Simulation summary

gas-phase reaction SnCl(OiPr)3 → Sn(OiPr)3 + Cl
functional: a collision-limit estimate on r2SCAN-D4//PBE0-D3(BJ)
remark: not checked against measurements
log10 of an upper bound on the high-pressure rate constant in s⁻¹ (200 °C): -22.9
log10 of an upper bound on the high-pressure rate constant in s⁻¹ (300 °C): -16.0
log10 of an upper bound on the high-pressure rate constant in s⁻¹ (400 °C): -11.2

TaC (tantalum monocarbide) (Fm-3m), randomly placed Ti atoms on Ta sites, mean over directions with stationary atoms, defect-to-lattice-site ratio 2.9:100, or 6% of the tantalum positions
functional: PBEsol + Kubo-Greenwood
remark: not checked against measurements; the extrapolation to zero broadening is over 20% unsure
residual resistivity: 0.86 μΩ cm
residual resistivity per defect concentration: 0.30 μΩ cm per % of sites

InGaZnO4 in a low-density amorphous state at 5.53 g/cm³, In atom (with a share of the trapped electrons; neighbours O at 2.10, 2.11, 2.48 and 2.49 Å; H at 1.95 Å; nearest metal In at 2.77 Å; 1.43 Å from the defect) at an O vacancy holding one H (charge -1; as H on metal; the missing O was bonded to 2 In and 1 Ga; nearest metals In at 1.4 Å, In at 2.1 Å, Ga at 2.7 Å, Ga at 3.2 Å and Zn at 3.2 Å)
functional: LAK ΔSCF on r2SCAN geometries
remark: not checked against measurements; a learned potential made the glass; it may ionize in a larger cell; metals trap two of the electrons, and in HSE06 such forms are almost never as stable as charge +1; without the cell's charged background, about 0.2 eV higher per unit of positive charge
core-level In 3d binding-energy shift (relative to its element's mean in the defect-free film): -0.59 eV

CH2C(C)CH2* → CH2C(C)CH* + H* on the Si-terminated tetragonal MoSi2(112) surface
functional: rev-vdW-DF2
remark: this method missed its lab check; the surface itself rearranges
activation barrier from the adsorbed reactant: 1.18 eV

free pair of neutral rhodium and iodine atoms, lowest electronic state found, unrestricted calculation
functional: scalar-relativistic r2SCAN
net number of unpaired spins (1.5 Å apart): 2
net number of unpaired spins (1.6 Å apart): 2
net number of unpaired spins (1.8 Å apart): 2
net number of unpaired spins (2 Å apart): 2
net number of unpaired spins (2.2 Å apart): 2

OH-terminated amorphous Al2O3 (7.2 OH nm⁻²), reaction C2H2N3* + H* → triazole at a full inhibitor layer of 1,2,4-triazole (bound by triazole + OH* → C2H2N3* + H2O; 2.7 per nm²), 1.11 nm² supercell
functional: transition-state theory on ωB97M-V//r2SCAN+rVV10
remark: r2SCAN+rVV10 missed its lab check on layers' densities and losses; one patch of a glass that a learned potential made; the slab has a lower form; with estimated vibrations
log10 of the rate constant of the forward reaction in s⁻¹ (250 °C): -9.5

rock-salt TiN (Fm-3m), Zn on Ti's site
functional: r2SCAN
remark: not checked against measurements
isotropic principal value of the elastic dipole (positive if it expands the crystal): 1.5 eV

WF6 adsorbed on fluorinated rutile SnO2(110) with 4.7 terminal and 4.7 bridging F per nm², associative (non-dissociative) adsorption at 0.78 nm⁻²
functional: HSE06-D3//r2SCAN+rVV10
remark: not checked against measurements; depends on the slab's thickness
adsorption energy (negative if bound): -0.41 eV

substrate-free HfO2 film 5 cation layers thick, cut parallel to the (210) plane of the antipolar Pbca crystal, hkl relative to a 10.0 Å × 5.2 Å × 5.0 Å cell, unpassivated
functional: r2SCAN+rVV10
remark: not checked against measurements
surface stress along the cell's 5.04 Å edge (positive if tensile): -1.87 N/m
surface stress perpendicular to the cell's 5.04 Å edge (positive if tensile): 3.89 N/m
magnitude of the shear surface stress along the cell's 5.04 Å edge: 0.00 N/m

the aqueous cleavage of the Si-N bond of Si(NH2)2(OH)-NH2 (a cluster model of silicon nitride) by OH⁻, 3 further explicit waters, etchant at 1 mol/L, associative path
functional: PBE0-D3(BJ)/SMD//B3LYP-D4
remark: this method missed its lab check; ωB97M-V's Si-N barriers are far below those from measured etch rates
Gibbs energy barrier at 25 °C (largest rise from the reactants or any minimum reached first): 66.7 kJ/mol
log10 of the Eyring rate per bond in s⁻¹ (25 °C, 1 mol/L of etchant): 1.1

Ti-doped orthorhombic Pbcn HfO2 with 3.12% of cation sites doped, zero stress, one Hf31TiO64 special quasirandom structure (SQS)
functional: r2SCAN+rVV10
mean Bader charge of Ti: 2.38 e
mean Bader charge of Hf: 2.74 e
mean Bader charge of O: -1.36 e

second intermediate along the pathway by which H3PO4 breaks the In–O bond of In(OH)2(H2O)-OIn(OH)2(H2O) (a cluster representing In2O3) in water, 3 further explicit waters, etchant at 1 mol/L, a path on which the metal first binds the new group; at this point: with the bond whole and a new group other than water on the metal
functional: ωB97M-V/SMD//B3LYP-D4
In-O Wiberg bond order (bond to the leaving group): 0.35
intrinsic atomic orbital charge on the central In: 1.59 e
intrinsic atomic orbital charge on the leaving O: -0.89 e

bare RuAl(110), surface Ru atom (bonded to H, 6 Al and 4 Ru; level with the adsorbate-free surface's top heavy atom; one of 2 alike) beside intact adsorbed Al(NMe2)3, coverage 1.00 per nm²
functional: RPBE ΔSCF on r2SCAN+rVV10 geometries
remark: its lab check passed, but had no case like this
core-level Ru 3d5/2 binding-energy shift (relative to the substrate's own line): -0.08 eV

amorphous SiO2 surface with a coverage of 4.1 OH/nm², etch step (*O)3Si(OH) + H2O(g) + H2O(g) → (*O)2Si(OH)2 + *OH + H2O(g) (H2O breaking the Si-O back bond, with a second H2O as the proton's relay), four-coordinate Si site, Si-O = 1.60/1.63/1.64/1.64 Å in the initial state, 1.64 Å bond dissociates, 1.45 nm² periodic cell
functional: HSE06-D3(BJ)//r2SCAN+rVV10 with a CCSD(T) cluster correction
remark: not checked against measurements; a better way to the gas may need less; one patch of a glass that a learned potential made; one site of one small amorphous model; the surface is metastable, as it has a lower form
desorption energy of the gaseous product: 0.35 eV

process CH2(SiH3)2(g) + e⁻ → SiH3CHSiH3⁺(g, rearranged) + H(g) + 2e⁻, parent molecule: 1,3-disilapropane
functional: r2SCAN-D4//ωB97X-D3(BJ)
remark: not checked against measurements
thermochemical threshold energy at 0 K: 10.41 eV

amorphous In-Ga-Zn oxide (In:Ga:Zn = 1:1:4), In atom (bonded to 5 O at 2.07 to 2.21 Å), defect-free, quenched sample 2
functional: r2SCAN
remark: such values missed their lab check, which had only other elements; a learned potential made the glass
quadrupole coupling C_Q of ¹¹⁵In: -222 MHz
field-gradient asymmetry η: 0.46